First-principles data

When a vacant Si site (VSi) in 4H-SiC (4H polytype, charge -1, spin 3/2, on the hexagonal site of Si, about C3v symmetry, nucleus: Si with 4 C at 1.83 to 1.91 Å, 1.83 Å from the atom with the most spin, mean of 9 alike) is calculated with DD-PBE0 on HSE06 geometries, the site spin magnetisation (Voronoi-cell integration) is 0.010 electrons. When C2H6* dissociation to C2H5* + H* on the (110) face of the γ phase of TiAl, Al-terminated is calculated with harmonic transition-state theory on rev-vdW-DF2 (remark: this method missed its lab check on barriers), the log10 k_fwd (s⁻¹) at 200 °C is -2.5, the log10 k_fwd (s⁻¹) at 300 °C is -0.1, the log10 k_fwd (s⁻¹) at 400 °C is 1.6 and the log10 of the reactive uptake coefficient per gas-surface collision at T = 300 °C is -12.4. We ran PBEsol ΔSCF on r2SCAN+rVV10 geometries on an O atom (in CH2O2; bonded to H and C; donating an H bond to O) of reacted HCOOH (turned into C2H5O2 (with CH3 from the slab, on Si)) on amorphous SiO2 with 2.1 OSiMe3 and 2.1 OH per nm² (surface coverage 0.69 nm⁻²) (remark: not checked against measurements; one small patch, and a learned potential made the glass; the surface is metastable, as it has a lower form; other products may be lower) and found that its O 1s BE shift (ref. O bound to H and C in HCOOH gas) is -3.39 eV. We ran r2SCAN with spin–orbit coupling on La3Nb2N6 (space group I4/mmm) (r2SCAN structure) and found that its average carrier speed at the Fermi level is 5.84 ×10⁵ m/s. We ran r2SCAN+rVV10 on the reaction [CHO2]* + MoCl5 → Cl* + [CHO2]MoCl4* at a full inhibitor layer of HCOOH (bound by HCOOH → CHO2* + ½ H2; 7.2 per nm²) on bare Mo(110) (1.54 nm² cell) (remark: not checked against measurements; from a constrained structure, not a true saddle; the constraint may raise the top) and found that its transition-state energy relative to the separated reactants is -0.85 eV. We ran r2SCAN on HSE06 geometries on Ta on Hf's site in monoclinic HfO2 (space group P21/c) (charge 0, spin 1/2, about C1 symmetry, nucleus: O with 2 Hf at 2.04 to 2.14 Å and 1 Ta at 2.05 Å, 2.05 Å from the atom with the most spin) (remark: in a test radical the isotropic part was over 25% off the all-electron value) and found that its a_iso(¹⁷O) is 0.33 MHz and its b(¹⁷O) in A∥ = a + 2b is -2.91 MHz. When Si on Zr's site next to interstitial O in monoclinic ZrO2 (space group P21/c) (in its lowest form at each charge) is calculated with HSE06 (remark: not checked against measurements), the E(+1/0) - E_VBM is 1.32 eV, the pressure coefficient of the energy separation from the VBM up to the (+1/0) level is -6 meV/GPa and the pressure coefficient of the (+1/0) transition level relative to the conduction band, as depth below the CBM is 3 meV/GPa. When the Ru_Al–Ru_Al defect pair in Al (space group Fm-3m) (supercell with 108 lattice sites) is calculated with r2SCAN, the Ru–Ru separation in the most stable configuration found is 4.83 Å.